compound	symmetry	system	method	remark	ΔE_sub [eV]
ordered Mg0.5Cd0.5Te	#8	Sb(Cd) (site 1 of 2), 1/12 substitution	MACE-MPA-0 (machine-learned potential)	-	2.08
ordered In0.625Ga0.375P	#1	Sn(In) (site 1 of 5), 1/10 substitution	optB88-vdW	doubtful: it includes the strain energy of another functional's geometry	1.12
BaSb2B2O7	R32	Zn dopant on a B site, 1/6 substitution	MACE-MPA-0 (machine-learned potential)	-	3.10
Sc8As3PSe4	#166	Cl(Se) (site 1 of 2), 1/8 substitution	HSE06 hybrid DFT	-	0.91
LaIn2BiTe4	P2/m	Sn substituting for Bi, 1 in 4	PET-OMat-S (machine-learned potential)	-	-0.30
L12 TaRh3	Pm-3m	Sn substituting for Ta, 1 in 8	WC	doubtful: it includes the strain energy of another functional's geometry	1.30
Sc4BiS2	P21/m	Sn substituting for Bi, 1 in 4	r2SCAN meta-GGA	-	0.03
Sr2TiRuO6	#225	La(Sr), 1/8 substitution	DFT (PBEsol)	-	-1.62
WMo2Al8	#12	Hg(Al) (next to 8 Al, 3 Mo and 1 W), 1/24 substitution	PET-MAD-S 1.6 (machine-learned potential)	-	1.89
Ba2Ca2PBiO	#107	Rb(Ba) (6-fold site), 1/10 substitution	optB88-vdW	doubtful: it includes the strain energy of another functional's geometry	1.53
K4PdP2S8	#2	O(S) (site 4 of 4), 1/16 substitution	r2SCAN meta-GGA	-	-1.71
W2S2SeTe	#156	Bi(Te) (site 2 of 2), 1/6 substitution	r2SCAN meta-GGA	doubtful: it includes the strain energy of another functional's geometry	1.21
Mg2TiO4	P4122	Mn substituting for Ti, 1 in 4	DFT (PBEsol)	-	4.11
Si7CGe6	#146	B(Si) (site 2 of 3), 1/14 substitution	DFT (PBEsol)	-	1.10
BaAuSn	#194	Pb(Sn), 1/8 substitution	r2SCAN meta-GGA	-	0.29
HgZn2S3	#160	Al(Zn) (site 1 of 2), 1/8 substitution	DFT (PBEsol)	-	0.39